compound	space group	system	method	remark	result
hydroxylated α-cristobalite SiO2(101) (single silanols, 4.9 OH/nm²)	-	band of the antisymmetric deformation of CH3 bonded to C (4 modes per cell) at the reacting site after the step O-HfCl3* + iPrOH → O-HfCl2(OiPr)* + HCl (earlier: HfCl4 binds at O-H and loses Cl as HCl), lateral cell size 1.6 nm²	r2SCAN+rVV10	such values missed their lab check in r2SCAN+rVV10; the product may have lower forms	harmonic freq. (intensity-weighted avg.) 1477 cm⁻¹; harmonic band position after H → D exchange 1062 cm⁻¹
Ru(0001) + 1/4 ML O (hcp hollows, 2×2)	-	gain peak (mostly the symmetric C-H stretch of CH3 bonded to Pt) in the infrared difference spectrum (after less before, reacting groups only, field normal to the surface, 20 cm-1 line width) of the step Pt(MeCp)Me3 → Pt(MeCp)Me2* + Me*, lateral cell size 1.0 nm²	r2SCAN+rVV10	such values missed their lab check in r2SCAN+rVV10; the product may have lower forms	harmonic frequency 2998 cm⁻¹
wurtzite GaN	P63mc	Fe on Ga's site next to Si on Ga's site, charge 0, C1 symmetry, local vibrational mode: the 3rd highest of 8, mainly a stretch of N-Si	r²SCAN	may lie within the host's longitudinal optical band	harmonic vibrational frequency 767 cm⁻¹; wavenumber ν̃ in the harmonic approximation (Si-30 replacing Si-28 on the defect's Si site) 765 cm⁻¹; harmonic vibrational frequency with one ¹⁴N atom 1.79 Å from the defect's Si replaced by ¹⁵N 752 cm⁻¹
amorphous InGaZnO4 with 6.9 OH/nm²	-	band of the antisymmetric deformation of SiH3 bonded to O (one mode per cell) at the reacting site before the step O-H* + O-SiH3* → (O)2SiH2* + H2 (earlier: SiH3(NiPr2) binds at O-H and loses NiPr2 as HNiPr2), lateral cell size 1.2 nm²	r2SCAN+rVV10	such values missed their lab check in r2SCAN+rVV10; one small patch, and a learned potential made the glass	harmonic frequency 934 cm⁻¹; harmonic band position after H → D exchange 678 cm⁻¹
HfO2	Pca21	Sr on Hf's site next to interstitial H, charge -3, C1 symmetry, local vibrational mode: the 3rd highest of 3	RPBE at r2SCAN's lattice	-	harmonic vibrational frequency 1108 cm⁻¹
diamond-cubic germanium	-	Ga–O defect pair (Ga_{Ge}–O_{i}), at the measured lattice, charge -1, C1 but nearly Cs symmetry, local vibrational mode: the 2nd highest of 2	RPBE	-	harmonic frequency calculated in the 64-atom host supercell with one k-point 440 cm⁻¹
cubic yttrium oxide	Ia-3, no. 206	Hf–O defect pair (Hf_{Y}–O_{i}), charge -2, C1 symmetry, local vibrational mode: the 2nd highest of 3	HSE06 at r2SCAN's lattice	its lab check passed, but had no case like this; may lie within the host's longitudinal optical band	harmonic vibrational frequency 640 cm⁻¹
β-Si3N4(0001) surface terminated with 6.0 NH2 and 6.0 NH per nm²	-	band of the Hf-N stretch of NH bonded to Hf and N (mixed with the rock of NH2 bonded to Hf and Si; one mode per cell) at the reacting site after the step N-HfCl3* + N2H4 → N-HfCl2(NHNH2)* + HCl (earlier: HfCl4 binds at N-H and loses Cl as HCl), lateral cell size 1.5 nm²	GGA-PBEsol	such values missed their lab check in r2SCAN+rVV10; the product may have lower forms; less sure, as it couples to atoms that were held	harmonic frequency 464 cm⁻¹
hydroxylated alpha-Al2O3 (0001) carrying 15.3 × 10¹⁴ bridging OH/cm²	-	band of the antisymmetric C-H stretch of CH3 bonded to Si (the higher in wavenumber of 2 such; 2 modes per cell) at the reacting site after the step O-H* + O-SiMe2(NMe2)* → (O)2SiMe2* + HNMe2 (earlier: SiMe2(NMe2)2 binds at O-H and loses NMe2 as HNMe2), lateral cell size 1.4 nm²	rev-vdW-DF2	such values missed their lab check in r2SCAN+rVV10; the product may have lower forms	harmonic freq. (intensity-weighted avg.) 3050 cm⁻¹
AlN(10-10) with all Al on-top sites singly occupied by OH and all N on-top sites by H	-	band of the bend of NH bonded to three Al (the 3rd highest in wavenumber of 3 such; 2 modes per cell) at the reacting site after the step O-H* + MoO2Cl2 → O-MoO2Cl* + HCl, lateral cell size 0.9 nm²	GGA-PBEsol	the product may have lower forms	harmonic freq. (intensity-weighted avg.) 858 cm⁻¹